Calculated properties

solid Ga(NMe3)H3, molecular crystal, space group R3 / rev-vdW-DF2 (remark: this method missed its lab check on differences between like compounds; probably too high, as the crystal has no thermal expansion or disorder) / sublimation entropy at 298 K and 1 bar 165 J/(mol K)
CuAu-ordered Ga<sub>0.5</sub>Al<sub>0.5</sub>As [P-4m2, #115], Cr-for-Al substitution (Cr<sub>Al</sub>), alloy with ordered site occupancies / r2SCAN with HSE06 band edges (remark: this method missed its lab check) / highest stable charge 1 e
Al2O3 on cation-terminated In0.5Ga0.5As(001), In atom (bonded to 3 As at 2.57 to 2.58 Å; 3.1 Å from the defect's centre; 3.7 Å into the In0.5Ga0.5As from the interface) at an As vacancy (charge +1; 1.9 Å into the In0.5Ga0.5As from the interface) in a stack / hybrid DFT (HSE06) (remark: one small model of the interface; the alloy is an ordered stand-in) / intrinsic-atomic-orbital (IAO) charge of In (ground state) 0.37 e
amorphous oxide with a metal composition of In:Ga:Zn = 2:1:1, O atom (bonded to 3 In and 1 Ga; 2.72 Å from the defect) at an O vacancy (charge 0; the missing O was bonded to 1 In and 2 Ga; nearest metals Ga at 1.6 Å, Ga at 1.6 Å, In at 2.1 Å, Zn at 3.2 Å and In at 3.2 Å) / DFT (r2SCAN) (remark: not checked against measurements; a learned potential made the glass; with the core hole its sign may differ) / initial-state O 1s binding-energy shift (relative to its element's mean in the defect-free film) 0.52 eV / initial-state O 1s binding-energy shift (relative to the same atom without the defect) 0.07 eV
vacuum-separated ZrO<sub>2</sub> (001) slab containing 6 cation layers and constructed from the monoclinic structure (space group P21/c), HF uptake: 1 per 27 Å² per face / r2SCAN+rVV10 (remark: not checked against measurements) / mean bond length of F bound to 2 cations (at the surface) 2.15 Å / mean Bader charge of F bound to 2 cations (at the surface) -0.76 e / mean bond length of O bound to 2 cations (at the surface) 1.99 Å / mean Bader charge of O bound to 2 cations (at the surface) -1.22 e / mean bond length of O bound to 3 cations (at the surface) 2.12 Å / mean Bader charge of O bound to 3 cations (at the surface) -1.32 e
clean Si(001)-2×1, strained by −1.5% in its plane, reaction C (second layer) + Si (top layer) → C (top layer) + Si (second layer) (direct exchange between the top two layers; the two bonded atoms swap places directly, with no adatom or vacancy to help), 2.29 nm² cell / r2SCAN+rVV10 (remark: a bare dimer is flat rather than buckled in some state) / zero-point correction to the activation barrier -0.02 eV / zero-point correction to the reaction energy 0.04 eV
Hf<sub>0.5</sub>Zr<sub>0.5</sub>O<sub>2</sub>:Ca (Pca2₁, 9.38% cation-site substitution, 4.69% of O sites vacant for charge balance), no applied stress, random alloy modelled by one Zr<sub>15</sub>Hf<sub>14</sub>Ca<sub>3</sub>O<sub>61</sub> SQS, single-domain, axis convention: 1 the longest axis, 3 parallel to P on the fluorite-referenced branch / DFT (r2SCAN) (remark: not checked against measurements; the polar phase is strongly distorted; a more distorted form of the stress-free polar phase is lower) / piezoelectric constant d33,f of a clamped film (along c) -2.08 pm/V
the gas-phase silylation Ni(tmeda)Cl2 + Si2H6 → Ni(tmeda)(SiH3)Cl + SiH3Cl, tmeda: tetramethylethylenediamine / ωB97M-V//ωB97X-D3(BJ) / Eckart tunneling factor at the highest transition state (100 °C, singlet path) 1 / Eckart tunneling factor at the highest transition state (200 °C, singlet path) 1 / Eckart tunneling factor at the highest transition state (300 °C, singlet path) 1 / Eckart tunneling factor at the highest transition state (400 °C, singlet path) 1
polar orthorhombic (Pca21) ZrO2 with Sc on 6.25% of the cation sites and compensating vacancies on 1.56% of the O sites, (111) film at +3% biaxial strain, one quasi-random Zr30Sc2O63 cell, uniform polarization reversal through the tetragonal structure / r2SCAN+rVV10 (remark: this method missed its lab check; the polar phase is strongly distorted; probably an upper bound; the tetragonal structure is distorted; real films switch at far lower fields) / intrinsic coercive field from the path's steepest slope (forward) 9.7 MV/cm / intrinsic coercive field from the path's steepest slope (backward) 6.1 MV/cm
O vacancy with added H near the amorphous Al<sub>2</sub>O<sub>3</sub>/amorphous InGaZn<sub>4</sub>O<sub>7</sub> interface, d<sub>int</sub> = 0.7 Å (in a-Al<sub>2</sub>O<sub>3</sub>, from interface #1) / DFT (r2SCAN) (remark: one site in one model; the passivant doesn't stay bonded at the defect; its depth differs with its charge; this method missed its lab check) / O-H bond length (charge state +3) 0.982 Å / harmonic O-H stretch wavenumber (charge state +3) 3445 cm-1 / anharmonic O-H stretch wavenumber (charge state +3) 3208 cm-1 / harmonic O-D stretch wavenumber (charge state +3) 2508 cm-1 / anharmonic O-D stretch wavenumber (charge state +3) 2383 cm-1
an adlayer of atomic Si on Si-terminated hexagonal MoSi2(10-11), 1.07 nm² cell / optB88-vdW//rev-vdW-DF2 (remark: not checked against measurements) / mean formation energy per adsorbate (15.0 per nm², against SiH4(g) and H2(g)) 0.07 eV
orthorhombic TiSi<sub>2</sub> (titanium disilicide) [Fddd, #70], Ir-for-Si substitution (Ir<sub>Si</sub>), a shortest, b intermediate, c longest / LAK + defect scattering theory (remark: not checked against measurements) / residual resistivity in the dilute limit (averaged over directions) 36.3 μΩ cm per at.%
gas-phase protolysis Ir(acac)(CO)2 + HI → IrI(CO)2 + Hacac, Hacac: acetylacetone (enol), acac: acetylacetonate / ωB97X-D3(BJ) / reaction entropy at 298 K and 1 bar 59.8 J/(mol K) / zero-point contribution to the reaction enthalpy 10.4 kJ/mol
amorphous InGaZnO4 of low density (4.75 g/cm³), Ga atom (bonded to 4 O; 3.18 Å from the defect) at an O vacancy holding two H (charge +2; as one H on metal and a hydroxyl; the missing O was bonded to 2 In, 1 Ga and 1 Zn; nearest metals Ga at 1.9 Å, In at 2.2 Å, In at 2.6 Å, Zn at 2.6 Å and Zn at 3.5 Å) / LAK on r2SCAN geometries (remark: such values missed their lab check; a learned potential made the glass) / quadrupole coupling C_Q of ⁷¹Ga -16.1 MHz
dissociation of adsorbed SiHCl<sub>3</sub> into adsorbed SiCl<sub>3</sub> and an adsorbed H atom on Si-terminated MnP-type RhSi(011) (axes b < a < c) / rev-vdW-DF2 (remark: this method missed its lab check) / activation barrier from the adsorbed reactant 0.04 eV / energy of the transition state relative to the gas-phase reactant -0.46 eV
gaseous BH3(OH2), name: aquatrihydridoboron / CCSD(T)//ωB97X-D3(BJ) (remark: not checked against measurements; the ion is at best metastable) / anion vertical detachment energy (the anion is in loosely held pieces) 0.50 eV
diamond cubic Si [Fd-3m], Te on Si's site, charge +1, spin 1/2, about Td symmetry, nucleus: Si with 4 Si at 2.36 Å, 4.49 Å from the atom with the most spin, mean of 6 alike / r2SCAN on HSE06 geometries (remark: probably depends on the cell's size; sensitive to the k-mesh) / net spin on the atom (in its Voronoi cell) 0.001 electrons
gas-phase oxidative addition IrCp(CO) + CH3OH → IrH(CH3O)Cp(CO) / PBE0-D3(BJ)//ωB97X-D3(BJ) (remark: the same calculation in ωB97M-V missed its lab check on activation energies; strong spin-orbit coupling is left out) / activation enthalpy at 298 K (from separated reactants, singlet path) -41.2 kJ/mol
initially bare AlN(10-10) surface at HBr coverage of 3.2 nm⁻², removal of one surface atom as NH3(g), periodic surface cell, 0.93 nm² in area / HSE06//r2SCAN+rVV10 (remark: not checked against measurements; an upper bound) / removal energy (at the easiest site found, with any ligands taken from the surface) 5.66 eV
C dangling bond (backed by three Si, a C adatom on the hollow site) near the interface of SiO2 on the polar faces of 4H-SiC (model 4), 0.4 Å inside the amorphous SiO<sub>2</sub> layer from interface 1, which it forms with the Si face ((0001)) of 4H-SiC / TASK (remark: one site in one model; the same calculation in HSE06 missed its lab check) / effective correlation energy U (charge 0) 1.87 eV
the aqueous cleavage of the Hf-O bond of Hf(OH)3-OTi(OH)3 (a cluster model of doped or mixed HfO2) by F⁻, 3 further explicit waters, etchant at 1 mol/L, a path on which the metal first binds the new group / ωB97M-V/SMD//B3LYP-D4 (remark: this method missed its lab check; includes the metal's uptake of water; the metal may hold too few waters; forms with a further bridge, which can be much lower, were left out) / Gibbs energy of the reactant complex relative to the separated reactants (25 °C) -55.9 kJ/mol / Gibbs energy of the first transition state relative to the separated reactants (Hf-F forms, 25 °C) -7.4 kJ/mol / Gibbs energy of the first intermediate relative to the separated reactants (with the bond whole and a new group other than water on the metal, 25 °C) -76.6 kJ/mol / Gibbs energy of the second transition state relative to the separated reactants (H transfer, 25 °C) -23.3 kJ/mol / Gibbs energy of the second intermediate relative to the separated reactants (with the bond whole and a new group other than water on the metal, 25 °C) -57.8 kJ/mol / Gibbs energy of the third transition state relative to the separated reactants (Hf-O breaks, 25 °C) -13.2 kJ/mol
amorphous SiO<sub>2</sub> surface with an OH density of 4.1 nm⁻², reaction O-H* + RuO4 → O-RuO3(OH)* at a full inhibitor layer of butylphosphonic acid (bound by BuPO3H2 + OH* → PC4H10O3* + H2O; 3.4 per nm²), 1.45 nm² surface unit cell, gas-phase pressure of 10 Pa / transition-state theory on HSE06-D3(BJ)//r2SCAN+rVV10 (remark: not checked against measurements; one patch of a glass that a learned potential made; the slab has a lower form; with estimated vibrations) / log10 of the rate constant of the reaction from the adsorbed state in s⁻¹ (250 °C) -9.7
gas-phase dissociation C2H5Br⁻ (in loosely held pieces) → CH2BrCH2⁻ (as loosely held pieces) + H, parent molecule: bromoethane / ωB97M-V//ωB97X-D3(BJ) (remark: not checked against measurements) / dissociation energy at 0 K 1.53 eV
c-CeO<sub>2</sub>(110) (fluorite, Fm-3m, free-standing slab, 8 cation layers), O → 2 Cl substitution, 1 per 42 Å² on each side / one-shot HSE06 on r2SCAN+rVV10 orbitals and geometries (remark: not checked against measurements; one-shot gaps come out too wide in this compound; the k-mesh can miss a band edge) / electron affinity (from the bulk band edge, mean of both faces) 4.75 eV